- A-La2O3, defect pair of La-site Al and a vacant O site (AlLa–VO), charge +1, spin 1/2, on the O site with 6 La at a mean 2.73 Å, about Cs symmetry, nucleus: La with 6 O at 2.34 to 2.77 Å, 3.89 Å from the atom with the most spin, mean of 2 alike: DD-PBE0 on HSE06 geometries (remark: the isotropic part lacks core polarization) isotropic HFCC for lanthanum-139 190 MHz, anisotropic HF constant b of ¹³⁹La (defined by A∥ = a + 2b) 24.2 MHz